compound & case & theory & ⁶⁷Zn quadrupolar coupling constant C$_Q$ [MHz] & N↑ − N↓ in the atom's Voronoi cell [electrons] \\
\hline
wurtzite ZnO & Li$_{\mathrm{Zn}}$-Na$_{\mathrm{Zn}}$ pair, charge -1, spin 1/2, about C1 symmetry, nucleus: Zn with 4 O at 1.94 to 2.01 Å, 2.01 Å from the atom with the most spin & DD-PBE0 on HSE06 geometries & 15.0 & 0.008 \\